Simulation summary

We ran rev-vdW-DF2 on 4-atom Fe nanocluster on adsorbate-free beta-Si3N4(0001) (unreacted with the surface) (remark: the same calculation in r2SCAN+rVV10 missed its lab check; an atom lies within the surface; the surface is metastable, as it has a lower form) and found that its energy of the heaped or upright form relative to the flat-lying form is -0.21 eV.

We ran r2SCAN+rVV10 on monolayer MoTe2 with an adsorbed Sb_3 cluster (unreacted with the surface) (remark: this method missed its lab check) and found that its energy of the heaped or upright form relative to the flat-lying form is 0.29 eV.